{"formula": "hexagonal Ru", "sg": "P63/mmc, hexagonal", "case": "free-standing 0.68 nm thick (11-20) film, thickness: 5 atomic layers, top-side adsorbate: ordered N at 5 atoms/nm², temperature: 300 K, transport direction: [0001]", "xc": "r2SCAN", "remark": "not checked against measurements; magnetic here, unlike the bulk, perhaps spuriously; functionals differ widely on its moments", "conductance per unit width in the ballistic limit (Fermi energy shifted by -0.2 eV) [G₀/nm]": 7.76, "conductance per unit width in the ballistic limit (Fermi energy shifted by -0.1 eV) [G₀/nm]": 8.33, "conductance per unit width in the ballistic limit (Fermi energy shifted by +0.1 eV) [G₀/nm]": 7.76, "conductance per unit width in the ballistic limit (Fermi energy shifted by +0.2 eV) [G₀/nm]": 7.36}
{"formula": "hexagonal Al3Ir", "sg": "P63/mmc, hexagonal", "case": "free-standing 0.77 nm thick (0001) film, atomic layers: 6, termination: Al on Al/Ir (both surfaces), as-cut outer layer spacing: 1.32 Å, temperature: 300 K, current direction: [1-100]", "xc": "r2SCAN", "remark": "not checked against measurements; magnetic here, unlike the bulk, perhaps spuriously; another spin state competes", "conductance per unit width in the ballistic limit [G₀/nm]": 5.57, "Sharvin conductance per unit area [×10¹⁵ S/m²]": 0.558, "ballistic conductance per unit area relative to bulk": 2.38, "fraction of bulk conductivity at the same constant scattering time": 2.68, "fraction of the ballistic conductance carried by the more conductive spin channel [%]": 50}
{"formula": "cubic PtAl", "sg": "P213, cubic", "case": "free-standing 0.73 nm thick (100) film, 6 atomic planes, top and bottom Al/Pt-terminated and truncated 0.92 Å above the next Al/Pt plane, ordered O adatoms on the top face at a coverage of 4.2 nm⁻², 300 K, in-plane transport along the better-conducting <100> axis", "xc": "PBEsol on rescaled r2SCAN geometries", "remark": "not checked against measurements", "conductance per unit width in the ballistic limit (Fermi energy shifted by -0.2 eV) [G₀/nm]": 3.10, "conductance per unit width in the ballistic limit (Fermi energy shifted by -0.1 eV) [G₀/nm]": 3.07, "conductance per unit width in the ballistic limit (Fermi energy shifted by +0.1 eV) [G₀/nm]": 2.58, "conductance per unit width in the ballistic limit (Fermi energy shifted by +0.2 eV) [G₀/nm]": 1.85}
{"formula": "hexagonal TaN", "sg": "P-6m2, hexagonal", "case": "free-standing 1.3 nm thick (0001) film, 9 atomic layers thick, Ta-terminated top and bottom, top side covered with 6.7 ordered O adatoms per nm², current in the [1-100] direction at 300 K", "xc": "PBEsol on rescaled r2SCAN geometries", "remark": "not checked against measurements; a slightly lower magnetic state may exist", "conductance per unit width in the ballistic limit (Fermi energy shifted by -0.2 eV) [G₀/nm]": 8.43, "conductance per unit width in the ballistic limit (Fermi energy shifted by -0.1 eV) [G₀/nm]": 8.18, "conductance per unit width in the ballistic limit (Fermi energy shifted by +0.1 eV) [G₀/nm]": 6.44, "conductance per unit width in the ballistic limit (Fermi energy shifted by +0.2 eV) [G₀/nm]": 5.38}
{"formula": "hexagonal Pd2Si", "sg": "P-62m, hexagonal", "case": "free-standing 0.32 nm thick (11-20) film, 5 atomic layers thick, different top and bottom surfaces, top Pd-terminated and truncated 0.44 Å above the next Pd layer down, conduction along [0001] at 300 K", "xc": "PBEsol on rescaled r2SCAN geometries", "remark": "not checked against measurements", "conductance per unit width in the ballistic limit (Fermi energy shifted by +0.1 eV) [G₀/nm]": 1.56, "conductance per unit width in the ballistic limit (Fermi energy shifted by +0.2 eV) [G₀/nm]": 2.15}
{"formula": "tetragonal Os2Al3", "sg": "I4/mmm, tetragonal", "case": "free-standing 1.42 nm thick (001) film, [010] transport at 300 K, 10 atomic layers, two Al-terminated surfaces with an as-cut outer Al–Os interlayer distance of 1.26 Å", "xc": "PBEsol + non-self-consistent spin-orbit coupling on rescaled r2SCAN geometries", "remark": "not checked against measurements", "conductance per unit width in the ballistic limit [G₀/nm]": 9.66, "Sharvin conductance per unit area [×10¹⁵ S/m²]": 0.529, "ballistic conductance per unit area relative to bulk": 0.935, "fraction of bulk conductivity at the same constant scattering time": 1.24}
{"formula": "cubic AuAl2", "sg": "Fm-3m, cubic", "case": "free-standing 0.64 nm thick (110) film, 3 atomic layers thick, [1-10] transport direction, T = 300 K", "xc": "PBEsol + non-self-consistent spin-orbit coupling on rescaled r2SCAN geometries", "remark": "not checked against measurements", "conductance per unit width in the ballistic limit (Fermi energy shifted by -0.2 eV) [G₀/nm]": 5.48, "conductance per unit width in the ballistic limit (Fermi energy shifted by -0.1 eV) [G₀/nm]": 5.68, "conductance per unit width in the ballistic limit (Fermi energy shifted by +0.1 eV) [G₀/nm]": 6.11, "conductance per unit width in the ballistic limit (Fermi energy shifted by +0.2 eV) [G₀/nm]": 5.86}
{"formula": "Rh", "sg": "Fm-3m", "case": "free-standing 3.08 nm thick (111) film, 14 atomic layers, with 8 O atoms/nm² adsorbed in an ordered layer on the top face, 300 K, current along [10-1]", "xc": "r2SCAN", "remark": "not checked against measurements", "conductance per unit width in the ballistic limit (Fermi energy shifted by -0.2 eV) [G₀/nm]": 64.7, "conductance per unit width in the ballistic limit (Fermi energy shifted by -0.1 eV) [G₀/nm]": 63.8, "conductance per unit width in the ballistic limit (Fermi energy shifted by +0.1 eV) [G₀/nm]": 59.5, "conductance per unit width in the ballistic limit (Fermi energy shifted by +0.2 eV) [G₀/nm]": 59.1}
{"formula": "NiSi", "sg": "Pnma", "case": "free-standing 1.11 nm thick (001) film, 16 atomic layers, both faces Si-terminated and cut 0.59 Å above the next Ni layer, with 5.9 F atoms/nm² adsorbed in an ordered layer on the top face, 300 K, current along [010]", "xc": "r2SCAN", "remark": "not checked against measurements", "conductance per unit width in the ballistic limit (Fermi energy shifted by -0.2 eV) [G₀/nm]": 7.50, "conductance per unit width in the ballistic limit (Fermi energy shifted by -0.1 eV) [G₀/nm]": 8.12, "conductance per unit width in the ballistic limit (Fermi energy shifted by +0.1 eV) [G₀/nm]": 7.83, "conductance per unit width in the ballistic limit (Fermi energy shifted by +0.2 eV) [G₀/nm]": 7.43}
{"formula": "hexagonal Re", "sg": "P63/mmc, hexagonal", "case": "free-standing 1.9 nm thick (10-11) film, 18 atomic layers, both surfaces Re-terminated and cleaved 0.35 Å above the next layer, T = 300 K, transport along [1-210]", "xc": "PBEsol + non-self-consistent spin-orbit coupling on rescaled r2SCAN geometries", "remark": "not checked against measurements", "conductance per unit width in the ballistic limit (Fermi energy shifted by -0.2 eV) [G₀/nm]": 20.5, "conductance per unit width in the ballistic limit (Fermi energy shifted by -0.1 eV) [G₀/nm]": 20.4, "conductance per unit width in the ballistic limit (Fermi energy shifted by +0.1 eV) [G₀/nm]": 20.7, "conductance per unit width in the ballistic limit (Fermi energy shifted by +0.2 eV) [G₀/nm]": 21.4}
{"formula": "orthorhombic TiSi2", "sg": "Cmcm, orthorhombic", "case": "free-standing 2.25 nm thick (010) film, [100] transport at 300 K, 16 atomic layers, two Si-terminated surfaces with an as-cut outer Si–Ti interlayer distance of 1.99 Å", "xc": "r2SCAN", "remark": "not checked against measurements", "conductance per unit width in the ballistic limit [G₀/nm]": 13.0, "Sharvin conductance per unit area [×10¹⁵ S/m²]": 0.446, "ballistic conductance per unit area relative to bulk": 1.23, "fraction of bulk conductivity at the same constant scattering time": 1.19}
{"formula": "PtAl2", "sg": "Fm-3m", "case": "free-standing 1.67 nm thick (100) film, 11 atomic layers, both faces Al-terminated, 300 K, current along [011]", "xc": "PBEsol on rescaled r2SCAN geometries", "remark": "not checked against measurements", "conductance per unit width in the ballistic limit (Fermi energy shifted by -0.2 eV) [G₀/nm]": 16.3, "conductance per unit width in the ballistic limit (Fermi energy shifted by -0.1 eV) [G₀/nm]": 16.2, "conductance per unit width in the ballistic limit (Fermi energy shifted by +0.1 eV) [G₀/nm]": 16.1, "conductance per unit width in the ballistic limit (Fermi energy shifted by +0.2 eV) [G₀/nm]": 16.4}
{"formula": "trigonal Ni2Al3", "sg": "P-3m1, trigonal", "case": "free-standing 1.11 nm thick (10-10) film, thickness 10 atomic layers, two Al-terminated surfaces, T = 300 K, I ∥ [1-210]", "xc": "RPBE on rescaled r2SCAN geometries", "remark": "not checked against measurements", "conductance per unit width in the ballistic limit (Fermi energy shifted by -0.2 eV) [G₀/nm]": 7.36, "conductance per unit width in the ballistic limit (Fermi energy shifted by -0.1 eV) [G₀/nm]": 6.83, "conductance per unit width in the ballistic limit (Fermi energy shifted by +0.1 eV) [G₀/nm]": 7.01, "conductance per unit width in the ballistic limit (Fermi energy shifted by +0.2 eV) [G₀/nm]": 8.29}
{"formula": "W2N", "sg": "I41/amd", "case": "free-standing 0.75 nm thick (101) film, 12 atomic layers, both faces W-terminated and cut 0.94 Å above the next N/W layer, 300 K, current along [1-1-1]", "xc": "r2SCAN", "remark": "not checked against measurements; magnetic here, unlike the bulk, perhaps spuriously; functionals differ widely on its moments; another spin state competes", "conductance per unit width in the ballistic limit (Fermi energy shifted by -0.2 eV) [G₀/nm]": 3.60, "conductance per unit width in the ballistic limit (Fermi energy shifted by -0.1 eV) [G₀/nm]": 3.84, "conductance per unit width in the ballistic limit (Fermi energy shifted by +0.1 eV) [G₀/nm]": 3.75, "conductance per unit width in the ballistic limit (Fermi energy shifted by +0.2 eV) [G₀/nm]": 4.11}
{"formula": "orthorhombic Ni2Si", "sg": "Pnma, orthorhombic", "case": "free-standing 0.74 nm thick (010) film, 4 atomic layers thick, [001] transport direction, T = 300 K", "xc": "PBEsol on rescaled r2SCAN geometries", "remark": "not checked against measurements", "conductance per unit width in the ballistic limit [G₀/nm]": 6.75, "Sharvin conductance per unit area [×10¹⁵ S/m²]": 0.708, "ballistic conductance per unit area relative to bulk": 1.16, "fraction of bulk conductivity at the same constant scattering time": 0.757}
{"formula": "OsSi", "sg": "Pm-3m", "case": "free-standing 1.1 nm thick (111) film, 13 atomic layers, both faces Si-terminated, 300 K, current along [1-21]", "xc": "PBEsol on rescaled r2SCAN geometries", "remark": "not checked against measurements", "conductance per unit width in the ballistic limit (Fermi energy shifted by -0.2 eV) [G₀/nm]": 8.99, "conductance per unit width in the ballistic limit (Fermi energy shifted by -0.1 eV) [G₀/nm]": 9.66, "conductance per unit width in the ballistic limit (Fermi energy shifted by +0.1 eV) [G₀/nm]": 7.34, "conductance per unit width in the ballistic limit (Fermi energy shifted by +0.2 eV) [G₀/nm]": 6.32}